* spinel Mg2SiO4, (110) surface: DFT (r2SCAN) surface formation energy 1.91 J/m²
* Pd5GeTe2 (space group I4/mmm), (001) surface: DFT (r2SCAN) surface formation energy 0.19 J/m²